{"formula": "Zr3Ga", "sg": "Pm-3n", "case": "on the lattice of Ti3Ga", "xc": "HSE", "average DOS within approximately ±0.2 eV of the Fermi level [states/eV per atom]": 0.774}
{"formula": "In3As2", "sg": "R-3m", "xc": "GGA-PBEsol", "average DOS within approximately ±0.2 eV of the Fermi level [states/eV per atom]": 0.351, "Voigt–Reuss–Hill shear modulus [GPa]": 25.60, "Young's modulus (Voigt–Reuss–Hill average) [GPa]": 66.90, "c11 [GPa]": 92.31, "c12 [GPa]": 40.91, "c13 [GPa]": 41.57}
{"formula": "fluorite-type CoSi2", "sg": "Fm-3m", "case": "-1% uniaxial strain along [111]", "xc": "GGA-PBEsol", "average DOS within approximately ±0.2 eV of the Fermi level [states/eV per atom]": 0.341, "⟨vF⟩ [10⁵ m/s]": 7.494, "ħω_p (directional average) [eV]": 6.445, "ħω_p,ab [eV]": 6.418, "ħω_p,c [eV]": 6.500, "orientationally averaged ρλ figure of merit [10⁻¹⁶ Ω m²]": 9.313, "lab value": "unstrained CoSi2 (Fm-3m): plasma energy = 5.8 eV (optical)"}
{"formula": "niobium ruthenium germanide NbRu₂Ge", "sg": "Fm3̄m, #225", "xc": "optB88-vdW", "average DOS within approximately ±0.2 eV of the Fermi level [states/eV per atom]": 1.535, "⟨vF⟩ [10⁵ m/s]": 1.776}
{"formula": "lanthanum ruthenium rhodium boride LaRu₂RhB₂", "sg": "Cmmm, #65", "xc": "MVS", "average DOS within approximately ±0.2 eV of the Fermi level [states/eV per atom]": 0.468}
{"formula": "Ga3AlN2Sb2", "sg": "Cm", "xc": "r²SCAN", "remark": "doubtful", "average DOS within approximately ±0.2 eV of the Fermi level [states/eV per atom]": 0.145}
{"formula": "Sr-Cu-Zn-In compound SrCuZn₂In", "sg": "Imm2, #44", "xc": "AM05", "average DOS within approximately ±0.2 eV of the Fermi level [states/eV per atom]": 0.524}
{"formula": "Mg-Ti-Rh compound MgTi₂Rh", "sg": "P4mm, #99", "case": "under an applied pressure of 6 GPa", "xc": "optB86b-vdW", "average DOS within approximately ±0.2 eV of the Fermi level [states/eV per atom]": 0.460, "⟨vF⟩ [10⁵ m/s]": 3.617}
{"formula": "molybdenum platinum boride Mo₂PtB₂", "sg": "Immm, #71", "xc": "r²SCAN", "average DOS within approximately ±0.2 eV of the Fermi level [states/eV per atom]": 0.409, "ħω_p (directional average) [eV]": 4.132, "orientationally averaged ρλ figure of merit [10⁻¹⁶ Ω m²]": 12.61}
{"formula": "potassium silicide", "sg": "P3m1, #156", "xc": "HLE17", "average DOS within approximately ±0.2 eV of the Fermi level [states/eV per atom]": 0.291, "⟨vF⟩ [10⁵ m/s]": 2.996}
{"formula": "Cd3 Se1 Sn2 Te4", "sg": "R3̄m, #166", "xc": "r2SCAN+rVV10", "remark": "doubtful", "average DOS within approximately ±0.2 eV of the Fermi level [states/eV per atom]": 0.173}
{"formula": "Ta-W-Mo compound TaW₂Mo", "sg": "Immm, #71", "case": "under an applied pressure of 4 GPa", "xc": "TM", "average DOS within approximately ±0.2 eV of the Fermi level [states/eV per atom]": 0.381, "⟨vF⟩ [10⁵ m/s]": 7.749}
{"formula": "BaCuAl3", "sg": "I4mm", "xc": "PBEsol+D3", "average DOS within approximately ±0.2 eV of the Fermi level [states/eV per atom]": 0.457}
{"formula": "Ba-Ir-Ni-Ga compound BaIrNiGa", "sg": "R3m, #160", "xc": "LDA", "average DOS within approximately ±0.2 eV of the Fermi level [states/eV per atom]": 0.729, "⟨vF⟩ [10⁵ m/s]": 2.376}
{"formula": "ZrNbRu2", "sg": "Fm-3m", "xc": "AM05", "average DOS within approximately ±0.2 eV of the Fermi level [states/eV per atom]": 0.916, "⟨vF⟩ [10⁵ m/s]": 3.650}
{"formula": "Al1 As3 Ga4 N2", "sg": "R3m, #160", "xc": "r2SCAN+SOC", "average DOS within approximately ±0.2 eV of the Fermi level [states/eV per atom]": 0.089}